Simulation summary

Zr6FeAl2 [P-62m], neutral Fe-on-Al antisite, 27-atom cell, from the pure elements / PBEsol / E_f: 1.14 eV
Hf₂S₃Te [C2/m, #12], 2D sheet, thickness of 3 layers / HSE06+D3 / theoretical band gap: 0.50 eV
CrLiSe₂, film, in (112̄0) orientation,, ~7 Å thick ({110} of the parent cubic lattice), outermost Li replaced by Na / r2SCAN / magnetic moment: 0.75 μB/atom
Lu₄Ba₃O₉ [R32, #155] / SevenNet-l3i5 (machine-learned potential) / VRH shear modulus G: 56.08 GPa / isotropic Young's modulus in the Voigt–Reuss–Hill (VRH) scheme: 143.2 GPa / elastic constant C11: 196.7 GPa / elastic constant C12: 75.91 GPa / elastic constant C13: 50.22 GPa / elastic constant C33: 217.7 GPa
Zr2PS2 [R-3m], Cl substituting for S, 1 in 14 / vdW-DF-cx (remark: doubtful: it includes the strain energy of another functional's geometry) / substitution energy: -0.47 eV
CaPbTi2O6 [Amm2], neutral O vacancy (site 1 of 4), 30-atom cell, from the pure elements / LDA (remark: doubtful: it includes the strain energy of another functional's geometry) / E_f: 6.15 eV
GaCuTe₂, film, in (110) orientation,, slab thickness of about 8 Å / LDA / theoretical min. direct gap: 1.072 eV
Nb6VAl [Pm-3], Hf substituting for V, 1 in 4 / PBEsol / average DOS within approximately ±0.4 eV of the Fermi level: 1.038 states/eV per atom
AgKCsSb [Ama2, #40], neutral Ag_K, vs. pure elements, 32 atoms/cell / MACE-MPA-0+D3(BJ) (machine-learned potential) / E_f: 1.81 eV
stannite SnZnCu₂Se₄, In_Cu, 1 of 10 replaced / r2SCAN (remark: doubtful) / substitution energy: 0.50 eV
W₂FeLiO₈ [C2/c, #15], neutral v_W, vs. pure elements, 48 atoms/cell / r2SCAN+rVV10 (remark: not the ground state; doubtful: it includes the strain energy of another functional's geometry) / E_f: 14.54 eV
In₃Y₃Se₅S [Cm, #8] / PBEsol / theoretical band gap: 0.35 eV